DFT results

Formula & Symmetry & System & Functional & Result \\
\hline
strontium ruthenium silicide (SrRu$_{2}$Si$_{2}$) & Fddd, orthorhombic & - & r2SCAN & volume-normalized absorption cross section of a small nanosphere in water (400–700 nm) 15 μm²/μm³; volume-normalized absorption cross section of a small nanosphere in water (700–1350 nm) 7.0 μm²/μm³ \\
Pd$_{4}$PtCu$_{7}$ intermetallic & P-3m1, trigonal & - & r2SCAN & DOS at E$_{F}$ with SOC 0.42 per eV per atom \\
Co(BF$_{4}$)$_{2}$ & C2/c, monoclinic & - & r²SCAN+U+rVV10 & single-crystal elastic constant C11 40.7 GPa; single-crystal elastic constant C12 17.0 GPa; single-crystal elastic constant C13 10.8 GPa; single-crystal elastic constant C22 19.1 GPa; single-crystal elastic constant C23 5.0 GPa; single-crystal elastic constant C33 20.3 GPa \\
Ba2Zn3Al & Fmmm & - & r2SCAN & interband contribution to ε$_{2}$ at 0.5 eV 64; interband contribution to ε$_{2}$ at 0.75 eV 35; interband contribution to ε$_{2}$ at 1 eV 31; interband contribution to ε$_{2}$ at 1.25 eV 27; interband contribution to ε$_{2}$ at 1.5 eV 17; interband contribution to ε$_{2}$ at 2 eV 7.1 \\
WCr intermetallic & Imma, orthorhombic & - & r2SCAN & ⟨q$_{Bader}$⟩(W) -0.30 e; ⟨q$_{Bader}$⟩(Cr) 0.30 e \\
ScCu5Zn7 & Imm2 & - & r2SCAN & main component V$_{zz}$ of the EFG tensor at Sc 0.80 ×10²¹ V/m²; η$_{Q}$(Sc) 0.11; size of the Sc NMR quadrupolar coupling C$_{Q}$ 4.26 MHz; highest nuclear quadrupole resonance frequency of scandium 0.912 MHz \\
C$_{8}$H$_{6}$Mn$_{2}$O$_{6}$S$_{3}$ & P2$_{1}$/m, monoclinic & - & HSE06 & calculated band gap 3.70 eV \\
Ca$_{2}$SnSbN & P4/mmm, tetragonal & - & r2SCAN & D(E$_{F}$) 0.21 per eV per atom \\
hafnium sulfide (HfS$_{3}$) & P2$_{1}$/m, monoclinic & - & r²SCAN+rVV10 & single-crystal elastic constant C11 120 GPa; single-crystal elastic constant C12 24.5 GPa; single-crystal elastic constant C13 11.3 GPa; single-crystal elastic constant C22 168 GPa; single-crystal elastic constant C23 19.2 GPa; single-crystal elastic constant C33 54.4 GPa \\
ZrCoIrSn intermetallic & F-43m, cubic & Mössbauer hyperfine parameters of 119Sn & r2SCAN & Sn isomer shift δ (vs. CaSnO$_{3}$ or SnO$_{2}$) 1.16 mm/s; electric quadrupole splitting at the tin nucleus 0.00 mm/s \\
Ni$_{2}$AuZn$_{8}$ intermetallic & C2/m, monoclinic & - & r2SCAN & unscreened intraband plasma energy 6.65 eV; minimum unscreened plasma energy over polarizations 5.47 eV; lowest plasmon frequency 13.05 eV; plasmonic quality factor −ε$_{1}$/ε$_{2}$ at 633 nm 0.37; solar energy absorption of an opaque layer 30 %; visible transmittance T$_{vis}$ at a film thickness of 10 nm 18 % \\
Nb$_{2}$VCo$_{3}$ intermetallic & P6$_{3}$/mmc, hexagonal & - & r2SCAN & interband contribution to ε$_{2}$ at 3 eV 23; interband contribution to ε$_{2}$ at 5 eV 11 \\
strontium chromium nickel arsenide (SrCrNiAs$_{2}$) & I-4m2, tetragonal & - & r2SCAN & unscreened intraband plasma energy 2.70 eV; minimum unscreened plasma energy over polarizations 2.58 eV; lowest plasmon frequency 15.65 eV; solar energy absorption of an opaque layer 60 %; visible transmittance T$_{vis}$ at a film thickness of 10 nm 36 %; hyperbolic window width 0.00 eV \\
TaRhPt$_{2}$ intermetallic & I4/mmm, tetragonal & - & r2SCAN & Ta 5d electron count per atom (filled states) 3.8; Ta 5d-band center vs. E$_{F}$ (occupied states) -3.58 eV; Rh 4d electron count per atom (filled states) 8.3; Rh 4d-band center vs. E$_{F}$ (occupied states) -2.72 eV; Pt 5d electron count per atom (filled states) 8.8; Pt 5d-band center vs. E$_{F}$ (occupied states) -4.01 eV \\
Ba$_{4}$As$_{2}$S & I-42d, tetragonal & - & r²SCAN+rVV10 & Pugh's ratio B/G 1.68; longitudinal wave speed c$_{L}$ 3.49 km s⁻¹; S-wave velocity V$_{S}$ 2.01 km s⁻¹; average sound velocity 2.23 km s⁻¹; Debye characteristic temperature 206 K; glass limit of κ$_{lat}$ 0.40 W m⁻¹ K⁻¹ \\
thallium lutetium sulfide (TlLuS$_{2}$) & P6$_{3}$/mmc, hexagonal & - & r²SCAN+rVV10 & formation energy from the elements -1.69 eV atom⁻¹ \\
lanthanum copper telluride (LaCuTe$_{2}$) & P2$_{1}$/c, monoclinic & - & r²SCAN+rVV10 & mean atoms-in-molecules (AIM) basin volume for La 22.8 Å3; mean atoms-in-molecules (AIM) basin volume for Cu 15.8 Å3; mean atoms-in-molecules (AIM) basin volume for Te 36.2 Å3 \\
BaScPd$_{2}$Ga$_{2}$ intermetallic & P-3m1, trigonal & - & r2SCAN & K$_{0}$ 68 GPa \\
YCoRu$_{2}$Ga$_{4}$ intermetallic & R-3m, rhombohedral & - & r2SCAN & ⟨q$_{Bader}$⟩(Y) 1.71 e; ⟨q$_{Bader}$⟩(Co) -0.17 e; ⟨q$_{Bader}$⟩(Ru) -0.97 e; ⟨q$_{Bader}$⟩(Ga) 0.10 e \\
TmPdSn intermetallic & P-62m, hexagonal & - & r2SCAN & color coordinate L* 75; a* 5; b* value 7; C*$_{ab}$ 9 \\
Na$_{2}$PdP$_{2}$O$_{7}$ & C2/c, monoclinic & - & r2SCAN & energy spacing of the two uppermost valence bands 0.07 eV \\
potassium mercury manganese chloride (K$_{2}$HgMnCl$_{6}$) & P-1, triclinic & - & r²SCAN+U+rVV10 & CBM effective mass 0.51 m₀ \\
La$_{4}$Ag$_{3}$In intermetallic & R-3m, rhombohedral & - & r2SCAN & La 5d electron count per atom (filled states) 2.2; La 5d-band center vs. E$_{F}$ (occupied states) -1.77 eV; La 4f electron count per atom (filled states) 0.1; La 4f-band center vs. E$_{F}$ (occupied states) -1.37 eV; Ag 4d electron count per atom (filled states) 9.7; Ag 4d-band center vs. E$_{F}$ (occupied states) -5.05 eV \\
Fe$_{5}$W(PO$_{4}$)$_{6}$ & P1, triclinic & - & r²SCAN+U & W magnetic moment -0.44 μ_B \\
Sc$_{6}$Ru$_{5}$Ga intermetallic & Immm, orthorhombic & - & r2SCAN & interband contribution to ε$_{2}$ at 3 eV 14; interband contribution to ε$_{2}$ at 5 eV 11 \\
C12H8Cl4N2 & C2/c & - & r²SCAN+rVV10 & energy above the convex hull 255 meV/atom; cohesive energy E$_{c}$ 4.95 eV atom⁻¹; ρ 1.80 g/cm^3 \\
Fe$_{2}$RhIr$_{9}$ intermetallic & P4/mmm, tetragonal & - & r2SCAN & mean atoms-in-molecules (AIM) basin volume for Fe 9.0 Å3; mean atoms-in-molecules (AIM) basin volume for Rh 12.5 Å3; mean atoms-in-molecules (AIM) basin volume for Ir 15.1 Å3 \\
C$_{16}$H$_{12}$BrNO$_{5}$S & P-1, triclinic & - & HSE06 & calculated band gap 3.50 eV \\
calcium copper germanide (CaCuGe$_{2}$) & Cmcm, orthorhombic & - & r2SCAN & reflectance dip wavelength 560 nm; R at the reflectance dip 43 % \\
Li$_{8}$N$_{2}$Po & I4$_{1}$md, tetragonal & - & HSE06 & calculated lowest direct bandgap 2.75 eV; calculated band gap with SOC 2.44 eV; calculated lowest direct energy gap with spin–orbit effects 2.44 eV \\
C$_{8}$H$_{8}$DyNO$_{9}$ & P-1, triclinic & - & r²SCAN+rVV10 & N 2p electron count per atom (filled states) 3.7; occupied N 2p band center relative to the valence band maximum -6.46 eV; H 1s electron count per atom (filled states) 0.5; occupied H 1s band center relative to the valence band maximum -6.55 eV; Dy 5d electron count per atom (filled states) 1.2; occupied Dy 5d band center relative to the valence band maximum -4.52 eV \\
Ca$_{2}$Mn$_{2}$O$_{2}$SeS & Cm, monoclinic & - & r2SCAN & ⟨q$_{Bader}$⟩(Ca) 1.54 e; ⟨q$_{Bader}$⟩(Mn) 1.27 e; ⟨q$_{Bader}$⟩(O) -1.42 e; ⟨q$_{Bader}$⟩(Se) -1.36 e; ⟨q$_{Bader}$⟩(S) -1.42 e \\